Computed values

r²SCAN run on Zn₂GeSiAs₄ in #121 (remark: without LO-TO splitting) finished: ω_max(Γ) = 401 cm^-1
r²SCAN run on potassium ozonide in #140 (remark: without LO-TO splitting) finished: ω_max(Γ) = 1084 cm^-1
r2SCAN+U run on Ti2VO5 in C2/c (remark: without LO-TO splitting) finished: ω_max(Γ) = 722 cm^-1
r²SCAN run on hafnium titanate in #109 (remark: without LO-TO splitting) finished: ω_max(Γ) = 813 cm^-1
r²SCAN run on RbHoO2 in R-3m (remark: without LO-TO splitting) finished: ω_max(Γ) = 487 cm^-1
r2SCAN+rVV10 run on C₄H₈CaO₁₀P₂ in #13 (remark: has imaginary modes; without LO-TO splitting) finished: ω_max(Γ) = 3134 cm^-1
r2SCAN+rVV10 run on CsCl-type thallium iodide in #221 (remark: without LO-TO splitting) finished: ω_max(Γ) = 35 cm^-1 [measured: zone-centre TO phonon = 53 cm⁻¹ (CsCl type, infrared absorption)]
r2SCAN+rVV10 run on CaGa2Te4 in I-4 (remark: has imaginary modes; without LO-TO splitting) finished: ω_max(Γ) = 221 cm^-1
r²SCAN run on MgH₂Se₂O₈ in #14 (remark: without LO-TO splitting) finished: ω_max(Γ) = 3200 cm^-1
r2SCAN+rVV10 run on C₃H₃F₃NNaO₃S in #62 (remark: without LO-TO splitting) finished: ω_max(Γ) = 3152 cm^-1
r²SCAN run on Ti2Co in Fd-3m (remark: has imaginary modes; without LO-TO splitting) finished: ω_max(Γ) = 302 cm^-1
r2SCAN+U run on Ca₂CrSbO₆ in #14 (remark: without LO-TO splitting) finished: ω_max(Γ) = 753 cm^-1